Calculated properties

* La<sub>2</sub>Ir<sub>3</sub>PdGa<sub>4</sub> (P-4m2, tetragonal): DFT-r2SCAN Pd 4d PDOS per atom integrated over occupied states 9.2, occupied Pd 4d band center relative to the Fermi level -3.68 eV, Ga 4s PDOS per atom integrated over occupied states 1.1, occupied Ga 4s band center relative to the Fermi level -7.00 eV, Ga 4p PDOS per atom integrated over occupied states 2.0, occupied Ga 4p band center relative to the Fermi level -3.32 eV
* Hf3Zr3TaN8 (R-3m): DFT-r2SCAN N 2p PDOS per atom integrated over occupied states 4.1, occupied N 2p band center relative to the Fermi level -5.12 eV
* BiCuHfS4 (Imma): DFT-r2SCAN Bi 6s PDOS per atom integrated over occupied states 2.0, mean energy of the filled bismuth 6s states measured from the valence band edge -10.14 eV, Bi 6p PDOS per atom integrated over occupied states 2.1, Cu 3d PDOS per atom integrated over occupied states 9.8, mean energy of the filled copper 3d states measured from the valence band edge -1.47 eV, Hf 5d PDOS per atom integrated over occupied states 2.6
* ZrAsTe (Immm): DFT-r2SCAN Te 5s PDOS per atom integrated over occupied states 1.8, occupied Te 5s band center relative to the Fermi level -11.11 eV, Te 5p PDOS per atom integrated over occupied states 4.3, occupied Te 5p band center relative to the Fermi level -2.69 eV
* LiSrSeCl (R-3m): r2SCAN+rVV10 Se 4p PDOS per atom integrated over occupied states 5.4, mean energy of the filled selenium 4p states measured from the valence band edge -0.92 eV, Cl 3p PDOS per atom integrated over occupied states 5.8, mean energy of the filled chlorine 3p states measured from the valence band edge -2.86 eV
* HgI3 (C2): r2SCAN+rVV10 Hg 5d PDOS per atom integrated over occupied states 10, mean energy of the filled mercury 5d states measured from the valence band edge -6.31 eV, I 5p PDOS per atom integrated over occupied states 5.3, mean energy of the filled iodine 5p states measured from the valence band edge -1.72 eV
* BiAs3 (Pmm2): r2SCAN+rVV10 As 4p PDOS per atom integrated over occupied states 3.3, occupied As 4p band center relative to the Fermi level -3.35 eV
* Cu2F3 (P-1): r2SCAN+U Cu 3d PDOS per atom integrated over occupied states 9.5, mean energy of the filled copper 3d states measured from the valence band edge -2.65 eV, F 2p PDOS per atom integrated over occupied states 5.7, mean energy of the filled fluorine 2p states measured from the valence band edge -5.44 eV
* YbPdZn (Pnma, orthorhombic): DFT-r2SCAN Yb 5d PDOS per atom integrated over occupied states 2.0, occupied Yb 5d band center relative to the Fermi level -2.87 eV, Yb 4f PDOS per atom integrated over occupied states 13.7, occupied Yb 4f band center relative to the Fermi level -0.33 eV, Pd 4d PDOS per atom integrated over occupied states 9.4, occupied Pd 4d band center relative to the Fermi level -3.35 eV
* MnAl<sub>6</sub>Si<sub>2</sub> (P-62m, hexagonal): DFT-r2SCAN Mn 3d PDOS per atom integrated over occupied states 6.2, occupied Mn 3d band center relative to the Fermi level -1.71 eV, Al 3p PDOS per atom integrated over occupied states 2.0, occupied Al 3p band center relative to the Fermi level -4.52 eV, Si 3p PDOS per atom integrated over occupied states 3.0, occupied Si 3p band center relative to the Fermi level -3.67 eV
* LaInGeS4 (P21): r2SCAN+rVV10 Ge 4s PDOS per atom integrated over occupied states 1.2, mean energy of the filled germanium 4s states measured from the valence band edge -10.37 eV, Ge 4p PDOS per atom integrated over occupied states 2.2, S 3p PDOS per atom integrated over occupied states 4.6, mean energy of the filled sulfur 3p states measured from the valence band edge -2.65 eV
* ordered Ti<sub>2</sub>In<sub>2.5</sub>Al<sub>0.5</sub> (P4/m, tetragonal): DFT-r2SCAN Ti 3d PDOS per atom integrated over occupied states 3.0, occupied Ti 3d band center relative to the Fermi level -1.31 eV, In 5s PDOS per atom integrated over occupied states 1.1, occupied In 5s band center relative to the Fermi level -6.12 eV, In 5p PDOS per atom integrated over occupied states 2.3, occupied In 5p band center relative to the Fermi level -3.47 eV
* BaFSe2Sn (P4/nmm): r2SCAN+rVV10 Ba 5p PDOS per atom integrated over occupied states 5.9, occupied Ba 5p band center relative to the Fermi level -11.85 eV, Sn 5s PDOS per atom integrated over occupied states 1.6, occupied Sn 5s band center relative to the Fermi level -6.59 eV, Sn 5p PDOS per atom integrated over occupied states 1.6, occupied Sn 5p band center relative to the Fermi level -3.37 eV
* CrGa<sub>2</sub>Al<sub>8</sub> (C2/m, monoclinic): DFT-r2SCAN Cr 3d PDOS per atom integrated over occupied states 5.3, occupied Cr 3d band center relative to the Fermi level -2.09 eV, Ga 4s PDOS per atom integrated over occupied states 1.1, occupied Ga 4s band center relative to the Fermi level -5.75 eV, Ga 4p PDOS per atom integrated over occupied states 2.1, occupied Ga 4p band center relative to the Fermi level -4.48 eV
* CuSc<sub>2</sub>(P<sub>2</sub>O<sub>7</sub>)<sub>2</sub> (P2<sub>1</sub>/c, monoclinic): r2SCAN+U Cu 3d PDOS per atom integrated over occupied states 9.2, mean energy of the filled copper 3d states measured from the valence band edge -3.36 eV, Sc 3d PDOS per atom integrated over occupied states 1.1, mean energy of the filled scandium 3d states measured from the valence band edge -3.53 eV, P 3p PDOS per atom integrated over occupied states 1.1, mean energy of the filled phosphorus 3p states measured from the valence band edge -5.30 eV
* Ti<sub>6</sub>Rh<sub>2</sub>N (P2<sub>1</sub>/c, monoclinic): DFT-r2SCAN Ti 3d PDOS per atom integrated over occupied states 2.8, occupied Ti 3d band center relative to the Fermi level -1.83 eV, Rh 4d PDOS per atom integrated over occupied states 8.2, occupied Rh 4d band center relative to the Fermi level -3.13 eV, N 2p PDOS per atom integrated over occupied states 4.2, occupied N 2p band center relative to the Fermi level -5.71 eV
* Mg<sub>16</sub>PtZn<sub>12</sub> (Cm, monoclinic): DFT-r2SCAN Pt 5d PDOS per atom integrated over occupied states 9.5, occupied Pt 5d band center relative to the Fermi level -3.53 eV, Zn 3d PDOS per atom integrated over occupied states 10, occupied Zn 3d band center relative to the Fermi level -7.69 eV
* HfAsSe (Immm): DFT-r2SCAN Hf 5d PDOS per atom integrated over occupied states 2.9, As 4s PDOS per atom integrated over occupied states 1.6, occupied As 4s band center relative to the Fermi level -10.87 eV, As 4p PDOS per atom integrated over occupied states 3.6, occupied As 4p band center relative to the Fermi level -3.03 eV, Se 4p PDOS per atom integrated over occupied states 4.5
* Cs<sub>6</sub>HCl<sub>2</sub>F<sub>3</sub> (C2/m, monoclinic): r2SCAN+rVV10 Cs 5p PDOS per atom integrated over occupied states 5.9, mean energy of the filled cesium 5p states measured from the valence band edge -8.00 eV, H 1s PDOS per atom integrated over occupied states 1.6, mean energy of the filled hydrogen 1s states measured from the valence band edge -0.09 eV, Cl 3p PDOS per atom integrated over occupied states 5.8, mean energy of the filled chlorine 3p states measured from the valence band edge -2.43 eV
* LiAg<sub>3</sub>O<sub>2</sub> (Ibam, orthorhombic): DFT-r2SCAN Ag 4d PDOS per atom integrated over occupied states 9.7, mean energy of the filled silver 4d states measured from the valence band edge -3.70 eV, O 2p PDOS per atom integrated over occupied states 5.1, mean energy of the filled oxygen 2p states measured from the valence band edge -3.46 eV
* CsMnZr<sub>6</sub>I<sub>14</sub> (Cmce, orthorhombic): r2SCAN+rVV10 Cs 5p PDOS per atom integrated over occupied states 6.0, mean energy of the filled cesium 5p states measured from the valence band edge -8.98 eV, Mn 3d PDOS per atom integrated over occupied states 5.8, mean energy of the filled manganese 3d states measured from the valence band edge -1.21 eV, Zr 4d PDOS per atom integrated over occupied states 2.9, mean energy of the filled zirconium 4d states measured from the valence band edge -2.13 eV
* PdSe<sub>2</sub> (R-3m, rhombohedral): r2SCAN+rVV10 Pd 4d PDOS per atom integrated over occupied states 8.7, occupied Pd 4d band center relative to the Fermi level -4.21 eV, Se 4p PDOS per atom integrated over occupied states 4.3, occupied Se 4p band center relative to the Fermi level -3.30 eV
* Cs2La2CeO6 (C2/m): DFT-r2SCAN Cs 5p PDOS per atom integrated over occupied states 5.9, mean energy of the filled cesium 5p states measured from the valence band edge -7.55 eV, La 5d PDOS per atom integrated over occupied states 1.2, mean energy of the filled lanthanum 5d states measured from the valence band edge -1.42 eV, La 4f PDOS per atom integrated over occupied states 0.2, mean energy of the filled lanthanum 4f states measured from the valence band edge -0.55 eV
* CrMoF<sub>5</sub> (P2<sub>1</sub>/c, monoclinic): r2SCAN+U Cr 3d PDOS per atom integrated over occupied states 4.3, mean energy of the filled chromium 3d states measured from the valence band edge -1.33 eV, Mo 4d PDOS per atom integrated over occupied states 3.8, mean energy of the filled molybdenum 4d states measured from the valence band edge -3.92 eV, F 2p PDOS per atom integrated over occupied states 5.6, mean energy of the filled fluorine 2p states measured from the valence band edge -5.95 eV